DFT results

| compound | system | theory | remark | XPS chemical shift of Hf 4f7/2 from the substrate component [eV] | initial-state contribution to the Hf 4f7/2 core-level shift relative to the substrate peak [eV] | final-state relaxation term in BE(Hf 4f7/2) − BE(substrate Hf 4f7/2) [eV] |
|---|---|---|---|---|---|---|
| hydroxylated monoclinic HfO2(-111), with 2.3 terminal OH and 2.3 bridging OH per nm² | surface Hf atom (bonded to 6 O and H, and to C of the adsorbate; 1.6 Å below the adsorbate-free surface's top heavy atom) beside intact adsorbed ZnEt2, coverage 0.76 per nm² | r2SCAN ΔSCF on r2SCAN+rVV10 geometries | its lab check passed, but had no case like this; less sure for a transition metal in a compound | 0.07 | 0.09 | -0.02 |